| Crystal | Space group | System | Functional | Remark | Isotropic ⁶⁹Ga hyperfine coupling a [MHz] | Axial ⁶⁹Ga hyperfine coupling b (A∥ = a + 2b) [MHz] |
|---|---|---|---|---|---|---|
| wurtzite GaN | P63mc | Mn on Ga's site next to Sc on Ga's site, charge +2, spin 1, about Cs symmetry, nucleus: Ga with 4 N at 1.92 to 2.04 Å, 3.18 Å from the atom with the most spin, mean of 2 alike | r2SCAN on HSE06 geometries | the isotropic part lacks core polarization; in a test radical the isotropic part was over 25% off the all-electron value | 26.3 | 2.29 |